Simulation summary

| compound | symmetry | system | functional | remark | result |
|---|---|---|---|---|---|
| near-interface oxygen vacancy in the a-Al₂O₃/ZnO(112̄0) stack | - | z = 2.3 Å into a-Al₂O₃ (z = 0 at interface 2), bonding neighbors: 3 Al | HISS | one site in one model; a nearby site is lower; a lower state of another sort isn't counted; not converged with the cell's size; a lower structure may be missing; the same calculation in HSE06 missed its lab check | (+2/+1) charge transition level above the VBM of ZnO 2.49 eV |
| zinc-blende GaAs | F4̄3m | O-Si pair (OAs–SiGa), charge +1, spin 1/2, about C1 symmetry, nucleus: Ga with 4 As at 2.45 to 2.46 Å, 4.08 Å from the atom with the most spin | r²SCAN on HSE06 geometries | this charge is never the stable one | integrated spin magnetization in the atom's Voronoi volume 0.023 electrons |
| diamond cubic Si | - | Zn-C pair (Zn(Si)–Cᵢ), net spin moment: 1 μB for charge -1, 0 μB for charge -2, metastable defect configuration for charge -1 | r²SCAN + one-dimensional multiphonon theory with HSE06 coupling | the same atoms are lower as another defect; such values missed their lab check badly, and real capture can be far faster | direct nonradiative multiphonon electron capture cross section at T = 300 K, initial charge state -1 2.2e-17 cm² |
| amorphous InGaZnO_x (In/Ga/Zn molar ratio 4/1/1) | - | O atom (bonded to 3 In; to 4 In without the defect; 3.21 Å from the defect) at interstitial H (charge -1; as a hydroxyl; nearest metals In at 2.6 Å, In at 2.7 Å, In at 2.7 Å, In at 2.7 Å and In at 2.7 Å) | r²SCAN | not checked against measurements; a learned potential made the glass; the structure isn't a minimum in HSE06; it may ionize in a larger cell; metals trap two of the electrons, and in HSE06 such forms are almost never as stable as charge +1; without the cell's charged background, about 0.2 eV higher per unit of positive charge; with the core hole its sign may differ | O 1s binding energy shift without final-state effects, relative to the O average in the defect-free film -0.27 eV; initial-state O 1s core-level binding energy shift relative to the same atom in the defect-free structure -0.40 eV |
| GaSb | F4̄3m | F interstitial at the Sb-core 30° Shockley partial dislocation, Burgers vector 1/6⟨112⟩, line along ⟨110⟩, glide plane (111), core structure: glide set, with its core atoms paired along the line, one defect per 17.3 Å of line | r²SCAN | this method missed its lab check in Si; includes the potential of a charged line, which depends on the cell | defect–dislocation binding energy at EF = EV + 0.09 eV, positive for attraction 0.81 eV; defect–dislocation binding energy at EF = EV + 0.36 eV, positive for attraction 0.81 eV |
| w-AlN | - | Ga-N pair (Ga(Al)–Nᵢ), charge +2, spin 1/2, about C1 symmetry, nucleus: Al with 4 N at 1.83 to 1.95 Å, 2.79 Å from the atom with the most spin | HSE | the isotropic part lacks core polarization | ²⁷Al principal hyperfine constant Aii (smallest in magnitude) 36.4 MHz; intermediate-magnitude principal value of the ²⁷Al hyperfine tensor 36.5 MHz; ²⁷Al principal hyperfine constant Aii (largest in magnitude) 62.4 MHz |
| TaSi₂ | P6₂22 | vacancy-assisted Cr migration, substituting for Ta, as a complex with a vacant Ta site | optB86b-vdW on r²SCAN geometries | the same calculation in r2SCAN missed its lab check; an upper bound; a lower path may be missing | diffusion activation energy at constant vacancy concentration 5.53 eV |
| hydrogenated amorphous silicon carbide (SiC:H) with 42% H (modelled as Si40C44H60) | - | reaction Si-CH3 + CH3OH → Si-OCH3 + CH4 of one molecule with one Si-CH3 bond, at one 1.88 Å bond picked as typical, with the attacked Si bonded to 4 C, and the leaving C to 3 H and 1 Si at angles of 106°, 108° and 120° to the bond | rev-vdW-DF2 on r²SCAN+rVV10 geometries | the same calculation in r2SCAN+rVV10 missed its lab check on reaction energies; the glass is a bond-switching model | reaction energy E_rxn (w.r.t. the isolated molecule and bare glass, by-product outgassed, negative if downhill) -1.22 eV |